Simulation summary

[r2SCAN] tetragonal germanium dioxide, H–N complex (H_i–N_O): (+1/0) thermodynamic transition level above the valence band edge = -0.46 eV
[HSE06] BeZnSi2P4 [I-4], P vacancy defect (VP): (+1/0) thermodynamic transition level above the valence band edge = 0.89 eV, (+1/0) thermodynamic transition level below the conduction band edge = 1.08 eV, (0/-1) thermodynamic transition level above the valence band edge = 1.34 eV, (0/-1) thermodynamic transition level below the conduction band edge = 0.63 eV